* MnSrTeO$_6$ [P312, No. 149]: DFT-HSE06 computed largest gap near E$_F$ 4.035 eV, computed energy of the lowest unoccupied state relative to the highest occupied state 4.035 eV, maximum local spin moment 2.748 Bohr magnetons
* SnGe$_2$Se$_2$Te [Cmc2$_1$, No. 36]: DFT-HSE06 computed E$_g$ (direct) 1.035 eV
* Sc4Ni3Sn [C2/m]: HSEsol+SOC V/N 16.8 A^3/atom
* PdCoSi$_4$ [R$\bar{3}$m, No. 166], neutral Si antisite on the Co site, 24-atom cell: DFT-r2SCAN electronic density of states near the Fermi level (within about 0.4 eV) 0.269 states/eV per atom
* Pt$_2$YMgSi$_2$ [P$\bar{3}$m1, No. 164], (11$\bar{2}$0) surface plane, 8.4 Å film: DFT-PBEsol electronic density of states near the Fermi level (within about 0.2 eV) 0.576 states/eV per atom
* Ir$_5$CrMo$_2$ [Amm2, No. 38], neutral Mo antisite on the Ir site (site 2 of 3), 32-atom cell, from the pure elements: DFT-HSE06 (remark: doubtful: it includes the strain energy of another functional's geometry) energy of formation 0.88 eV
* SnIn$_2$GeTe$_4$ [P2/m, No. 10], Bi at the Te position (next to 2 Ge, 3 In and 1 Sn), 12.5% Bi: mBEEF electronic density of states near the Fermi level (within about 0.4 eV) 0.414 states/eV per atom
* AlIr$_2$ZrCa [I$\bar{4}$m2, No. 119]: DFT-PBEsol B$_0$ 128 GPa